DFT results

gas-phase dissociation InMe⁻ → In⁻ + CH3 | ωB97M-V//ωB97X-D3(BJ) (remark: not checked against measurements; an atom's spin-orbit lowering may be too small; more diffuse functions might bind the anion more) | dissociation energy at 0 K: 2.08 eV
removal of one neutral NH2 fragment from the free Sn(NH2)4⁻ ion to leave Sn(NH2)3⁻ | ωB97M-V//ωB97X-D3(BJ) (remark: not checked against measurements) | dissociation energy at 0 K: 1.16 eV
the gas-phase dissociation LaH2(NH2)⁻ → LaH(NH2)⁻ + H | ωB97M-V//ωB97X-D3(BJ) (remark: not checked against measurements) | dissociation energy at 0 K: 2.82 eV
the gas-phase dissociation Mg(NMe2)⁺ → Mg + NMe2⁺ | ωB97M-V//ωB97X-D3(BJ) (remark: not checked against measurements; unsure, as CCSD(T) disagrees; a ground state's spin is unsure; the ion is taken intact, though it has a lower isomer) | dissociation energy at 0 K: 3.01 eV
breakup of the free negative ion TeOBr⁻ into TeBr and O⁻ fragments | ωB97M-V//ωB97X-D3(BJ) (remark: not checked against measurements; a ground state's spin is unsure) | dissociation energy at 0 K: 4.20 eV
MoH2F + F⁺ dissociation channel of the isolated, rearranged MoH2F2⁺ ion | ωB97M-V//ωB97X-D3(BJ) (remark: not checked against measurements) | dissociation energy at 0 K: 13.92 eV
breakup of the free negative ion HfCl4⁻ into HfCl3 and Cl⁻ fragments | ωB97M-V//ωB97X-D3(BJ) (remark: not checked against measurements) | dissociation energy at 0 K: 2.81 eV
gas-phase dissociation WCp2H⁺ → WCp2⁺ + H | ωB97M-V//ωB97X-D3(BJ) (remark: not checked against measurements) | dissociation energy at 0 K: 2.86 eV
elimination of neutral H2O from gaseous ZrF4(OH2)⁻ (a loosely bound anionic complex) to form ZrF4⁻ | ωB97M-V//ωB97X-D3(BJ) (remark: not checked against measurements) | dissociation energy at 0 K: 0.47 eV
gas-phase dissociation GaCl(NMe3)⁺ → Ga(NMe3)⁺ + Cl | ωB97M-V//ωB97X-D3(BJ) (remark: not checked against measurements) | dissociation energy at 0 K: 1.82 eV
breakup of the free negative ion GeBr4⁻ into GeBr3 and Br⁻ fragments | ωB97M-V//ωB97X-D3(BJ) (remark: not checked against measurements) | dissociation energy at 0 K: 2.00 eV
gas-phase dissociation Ge(allyl)2⁺ → Ge(allyl)⁺ + allyl | ωB97M-V//ωB97X-D3(BJ) (remark: not checked against measurements) | dissociation energy at 0 K: 1.10 eV